1. Co1 Cu1(001) surface [P2/m, no. 10], t_film = 6.1 Å: PBE magnetization M 0.84 μB per atom
2. PtNi2 [Immm], (001) surface, 3.9 Å film: PBE magnetization M 0.70 μB per atom
3. Co, (0001)-oriented slab, approx. thickness 10 Å, Ni instead of the outermost Co: PBEsol magnetization M 1.26 μB per atom
4. Co3NiB2 [Fmm2], (110) surface, 7.2 Å film: PBE magnetization M 0.53 μB per atom
5. C1 Mo3 N3 Ti1 [P3m1, no. 156]: AM05 magnetization M 0.05 μB per atom
6. Fe1 Ni1, (101)-oriented slab, approx. thickness 8 Å, Ru instead of the outermost Fe: WC magnetization M 1.09 μB per atom
7. CrGeTe2 [Pnnm], (001) surface, 6.1 Å film: PBE magnetization M 1.00 μB per atom
8. Co2 Fe1 Mn1(010) surface [Imm2, no. 44], t_film = 8.0 Å: PBEsol magnetization M 2.32 μB per atom
9. Li4MnVCo2P4 [I-42m]: PBE magnetization M 0.18 μB per atom
10. As1 Ce2 P1(11-20) surface [R-3m, no. 166], t_film = 4.1 Å: PBEsol magnetization M 0.47 μB per atom
11. Fe1 Pt1(11-20) surface [R-3m, no. 166], t_film = 6.7 Å: PBEsol magnetization M 1.71 μB per atom
12. Mn1 Ni1 P2 S6 [C2, no. 5], 2D form, 2 monolayers: rev-vdW-DF2 magnetization M 0.70 μB per atom
13. Co1 Fe2 Ni1(001) surface [Cmcm, no. 63], t_film = 4.0 Å: r2SCAN magnetization M 2.12 μB per atom
14. Ni1 Pt1(11-20) surface [R-3m, no. 166], t_film = 8.0 Å: PBE magnetization M 0.56 μB per atom
15. Fe1 P1 S3 [C2/m, no. 12]: LDA magnetization M 0.67 μB per atom
16. Al1 Co1(11-20) surface [R-3m, no. 166], t_film = 4.1 Å: PBE magnetization M 0.53 μB per atom
17. Li2CuMo2O8 [P-1]: PBE0 magnetization M 0.08 μB per atom
18. Cu1 Ru3(111) surface [Pm-3m, no. 221], t_film = 6.5 Å: PBE magnetization M 0.29 μB per atom
19. L12 FeNi3 [Pm-3m], (111) surface, 6.0 Å film: r2SCAN magnetization M 1.34 μB per atom
20. Co1 Fe1 Li2 O4(010) surface [C2/m, no. 12], t_film = 5.6 Å: PBE+U magnetization M 1.00 μB per atom
21. FeNiB [Fmmm]: PBEsol magnetization M 0.54 μB per atom
22. MnBi [P63/mmc], (10-10) surface, 14.6 Å film: r2SCAN magnetization M 1.85 μB per atom
23. monoclinic KCrF3: LDA magnetization M 0.80 μB per atom
24. Co1 Pd1 [R-3m, no. 166]: PBE magnetization M 1.12 μB per atom [experimental value: Co1 Pd1 (Fm-3m): saturation moment per atom = 1.16 μB (extrapolated to 0 K and infinite field, magnetic induction)]